First-principles data

| crystal | functional | result |
|---|---|---|
| arsenic replacing silicon at site 1 (surrounded by 1 Mo and 4 Si) in atomic plane 1 of sample 1 of an amorphous Mo₀.₃₃Si₀.₆₇ contact on silicon | r²SCAN | volume added by the dopant 4.27 Å³; energy left once the dopant is taken out -0.00036 eV; volume change left once the dopant is taken out, in size 0.67 Å³ |
| arsenic replacing silicon at site 3 (surrounded by 4 Ti and 2 Si) in atomic plane 1 of sample 14 of an amorphous Ti₀.₅₀Si₀.₅₀ contact on silicon | PET-MAD (a learned potential, unrelaxed) | segregation energy from the bulk -0.408 eV |
| B in a void of the film (site 3, with 3 Ti, 4 Ge and 1 Si as neighbours) at a contact of amorphous Ti0.50(Si,Ge)0.50 on Si0.5Ge0.5, sample 16 | HSE06+SOC | segregation energy from the bulk -0.236 eV; shift of the electron barrier 0.0447 eV |
| oxygen on Ti(0001), after 1.5 L of O2 at 350 K | the mean of r2SCAN and BEEF-vdW | adsorption energy of the last O atoms -6.08 eV; mean O adsorption energy -6.07 eV |